Calculations on H scission from adsorbed tmeda to give CH3N(CH2)CH2CH2N(CH3)CH3* and H* on Co/Si-terminated CoSi2(110) (tmeda: tetramethylethylenediamine) with rev-vdW-DF2 yield a C-H distance in the transition state (breaking bond) of 1.65 Å, a magnitude of the transition state's imaginary frequency (rigid slab) of 763 cm-1, a net Bader charge on the adsorbate in the transition state of -0.04 e and a zero-point correction to the forward barrier of -0.19 eV.
Calculations on the reaction NiCp(NO)* → Ni(cyclo[CCHCHCHCH])(NO)* + H* on Si-terminated NiSi2(111) precovered with 7.8 H per nm² (supercell area of 1.15 nm²) with rev-vdW-DF2 (remark: the surface itself rearranges; the layer rearranges into a higher form than its reference, and a lower one may exist) yield a C-H distance in the transition state (breaking bond) of 1.51 Å, a magnitude of the transition state's imaginary frequency (rigid slab) of 1333 cm-1, a net Bader charge on the adsorbate in the transition state of -2.15 e and a zero-point correction to the forward barrier of -0.18 eV.
With rev-vdW-DF2, we obtain for the reaction Mo((CH3)3CN)2(N(CH3)2)2* → Mo(CH3C(CH2)(CH3)N)((CH3)3CN)(N(CH3)2)2* + H* on Mo(110) precovered with 14.3 Al per nm² (1.75 nm² cell) a C-H distance in the transition state (breaking bond) of 1.49 Å, a magnitude of the transition state's imaginary frequency (rigid slab) of 1266 cm-1, a net Bader charge on the adsorbate in the transition state of -3.05 e and a zero-point correction to the forward barrier of -0.20 eV.
Calculations on the reaction CH3NCH2* → CH3NCH* + H* on Si-terminated Mo5Si3(110) with rev-vdW-DF2 (remark: the barrier may be too low, as DFT didn't follow the whole path) yield a C-H distance in the transition state (breaking bond) of 1.90 Å, a magnitude of the transition state's imaginary frequency (rigid slab) of 220 cm-1, a net Bader charge on the adsorbate in the transition state of -1.11 e and a zero-point correction to the forward barrier of -0.18 eV.
Calculations on the reaction Ti(N(CH3)2)2Cl2* → Ti(CH3NCH2)(N(CH3)2)Cl2* + H* on Al-terminated γ-TiAl(110) precovered with 3.7 CH3CH(CH2)CH3 per nm² (supercell area of 1.37 nm²) with rev-vdW-DF2 (remark: the barrier may be too high, as the path starts above the reactants' lowest state; the surface itself rearranges; the layer rearranges into a higher form than its reference, and a lower one may exist; may include a further rebuilding of the surface) yield a C-H distance in the transition state (breaking bond) of 2.13 Å, a magnitude of the transition state's imaginary frequency (rigid slab) of 73 cm-1, a net Bader charge on the adsorbate in the transition state of -0.51 e and a zero-point correction to the forward barrier of -0.17 eV.
With rev-vdW-DF2, we obtain for the reaction Mo((CH3)3CN)2* → Mo(CH3C(CH2)(CH3)N)((CH3)3CN)* + H* on Mo/Si-terminated tetragonal MoSi2(110) a C-H distance in the transition state (breaking bond) of 1.68 Å, a magnitude of the transition state's imaginary frequency (rigid slab) of 954 cm-1, a net Bader charge on the adsorbate in the transition state of -1.75 e and a zero-point correction to the forward barrier of -0.18 eV.
With rev-vdW-DF2, we obtain for the H-transfer step from adsorbed CHCHCCHCH2CHC to the Pt(111) surface, CHCHCCHCH2CHC* → CCHCH2CHCCHC* + H* a C-H distance in the transition state (breaking bond) of 1.53 Å, a magnitude of the transition state's imaginary frequency (rigid slab) of 827 cm-1, a net Bader charge on the adsorbate in the transition state of -0.35 e and a zero-point correction to the forward barrier of -0.13 eV.
Calculations on the H-transfer step from adsorbed CH2CCH2 to the Co(0001) surface, CH2CCH2* → CH2CCH* + H* with rev-vdW-DF2 (remark: the saddle is mainly another motion than the bond's breaking) yield a C-H distance in the transition state (breaking bond) of 1.21 Å, a magnitude of the transition state's imaginary frequency (rigid slab) of 115 cm-1, a net Bader charge on the adsorbate in the transition state of -0.67 e and a zero-point correction to the forward barrier of -0.07 eV.
Calculations on the reaction cyclo[CCCH2CH2CCH(O)CH2CH2]* + O* → cyclo[CCCH2CH2CH(O)CCH2CH]* + OH* on Ir(100) with rev-vdW-DF2 yield a C-H distance in the transition state (breaking bond) of 1.62 Å, a H-O distance in the transition state (forming bond) of 1.06 Å, a magnitude of the transition state's imaginary frequency (rigid slab) of 243 cm-1, a net Bader charge on the adsorbate in the transition state of -1.37 e and a zero-point correction to the forward barrier of -0.14 eV.
With rev-vdW-DF2, we obtain for the reaction Rh(acac)(cod)* + O* → Rh(cyclo[CH2CH2CHCHCH2CHCHCH])(acac)* + OH* on Rh(211) (acac: acetylacetonate, cod: 1,5-cyclooctadiene) (remark: the barrier may be far too high, as the path may not begin at the reactant's lowest pose) a C-H distance in the transition state (breaking bond) of 1.37 Å, a magnitude of the transition state's imaginary frequency (rigid slab) of 1258 cm-1, a net Bader charge on the adsorbate in the transition state of -0.99 e and a zero-point correction to the forward barrier of -0.14 eV.
With rev-vdW-DF2, we obtain for the reaction Ru(C6H6)(tmm)* → Ru(CH2C(CH)CH2)(C6H6)* + H* on Ru(0001) precovered with 10.1 H per nm² (1.59 nm² cell, tmm: trimethylenemethane) (remark: the search may have missed a lower arrangement of the layer) a C-H distance in the transition state (breaking bond) of 1.55 Å, a magnitude of the transition state's imaginary frequency (rigid slab) of 812 cm-1, a net Bader charge on the adsorbate in the transition state of -0.08 e and a zero-point correction to the forward barrier of -0.16 eV.